[GFN1-xTB (tight binding)] TaW₃S₈ in Pmm2, no. 25, at p = 2 GPa: near-Fermi-level density of states (DOS, window half-width ≈ 0.4 eV) = 0.284 states/eV per atom
[r2SCAN+SOC] TaP (tantalum phosphide) in P-6m2, no. 187: DOS(E_F) = 0.147 states/eV per atom
[MACE-MPA-0 (machine-learned potential)] La₃AgGeS₇ in P6₃, no. 173: E_f = -1.53 eV/atom
[DFT-PBE] HfVS₄ in P-3m1, no. 164: net magnetic moment μ = 0.17 μB per atom
[DFT (LDA)] Al₇Ge₂Si₇ in P3m1, no. 156, with the lattice vectors of Sn₇Ge₂Si₇: near-Fermi-level density of states (DOS, window half-width ≈ 0.4 eV) = 0.518 states/eV per atom
[DFT-PBEsol] WVSe2Te2, sheet: ⟨d_NN⟩ = 2.572 Å, z_max − z_min of the atomic positions = 3.914 Å, lattice parameter a = 3.236 Å, unit cell dimension b = 6.097 Å, mean V-site bond distance (CN = 8) = 2.651 Å
[PET-MAD-S 1.6 (machine-learned potential)] Ba₂ZrTiO₆ in Fm-3m, no. 225, at p = 7.5 GPa: volume = 13.2 Å³/atom
[DFT-PBE] HfZrC₂ in P4/mmm, no. 123: volume = 12.8 Å³/atom